DFT results

| formula | symmetry | system | theory | workfunction [eV] |
|---|---|---|---|---|
| (101̄0) Hf₂NZn surface | P6₃/mmc | - | DFT-PBEsol | 3.6 |
| Y4GaN3 | P63/mmc | (10-12) surface | DFT (r2SCAN) | 2.8 |